clean m-ZrO₂(1̄11), surface Zr atom (bonded to 6 O and H, and to Si of the adsorbate; 1.3 Å below the adsorbate-free surface's top heavy atom) beside reacted Si2H6 (split into SiH3 (on O) and SiH3 (on Zr)), coverage 0.75 per nm² by HSE06 ΔSCF on r²SCAN+rVV10 geometries (remark: its lab check passed, but had no case like this; other products may be lower; less sure, as electrons probably drifted into a level that the hole pulls down; less sure for a transition metal in a compound) -> EB(Zr 3d5/2) − EB(substrate Zr 3d5/2) -0.01 eV